Computed values

At the TM level, orthorhombic intermetallic Ni3Cu3Sn2 (Pmmm, #47) (remark: doubtful: it includes the strain energy of another functional's geometry) shows a formation enthalpy of -0.2 eV per atom.
According to r2SCAN, orthorhombic Zn2SnGeAs4 (Ama2, #40) has a formation enthalpy of -0.2 eV per atom.